Simulation summary

MgZnTe2 in I-42d was studied in r2SCAN, where its V/N equals 31 A^3/atom.